Simulation summary

When trigonal In<sub>2</sub>AlP<sub>2</sub>As (space group #156) (under biaxial strain of -0.5% in the (0001) plane) is calculated with DFT-PBEsol, the volume is 24 Å³ per atom.